First-principles data

PET-OMAD-S (machine-learned potential) gives Al3Ga3Sb2As4 in P3m1 (remark: doubtful: the cell and its end members may not have kept one structure) a ΔH_mix relative to Ga3SbAs2 (P3m1) and Al3SbAs2 (P3m1) of 2.606 meV/atom.